compound  case  functional  remark  quadrupole coupling eQVzz/h of ⁷⁵As [MHz]  net spin on the atom (in its Voronoi cell) [electrons]
ZB gallium monoarsenide  defect pair of Ga on the As site and Ga on the As site (Ga$_{\mathrm{As}}$–Ga$_{\mathrm{As}}$), charge -1, spin 1/2, about C1 symmetry, nucleus: As with 4 Ga at 2.45 to 2.47 Å, 3.99 Å from the atom with the most spin  DD-PBE0 on HSE06 geometries  sensitive to the k-mesh  -9.79  0.041